Computed values

Formula & Space group & System & Theory & Remark & Result \\
\hline
trigonal ordered SnSi₁.₅Ge₀.₅C₂ & P3m1 & +1% uniaxial strain parallel to [112̄0] & DFT-r2SCAN & without LO-TO splitting & maximum zone-center phonon frequency (no LO-TO splitting) 816 cm^-1 \\
orthorhombic ordered CGe₀.₅Si₂.₅ & Pmm2 & - & DFT-HSE06 & - & density of electronic states g(E) within roughly 0.4 eV on either side of the Fermi level 0.027 states/eV per atom; maximum phonon frequency at Γ (simulation cell) 837.7 cm^-1 \\